Crystal  Symmetry  Case  Functional  Calculated band gap [eV]
NaLiMgCl4  P2/m  -  B3LYP  7.23
AgP2  P21/c, monoclinic  (100) in-plane biaxial strain of -1%  DSH  1.12
PtRuAl2  Fm-3m, cubic  using the PtNiAl2 cell parameters  PBEsol+DMFT  0.00
NaLi2Ta3O6  Cm, monoclinic  -  HSE06 hybrid DFT  2.64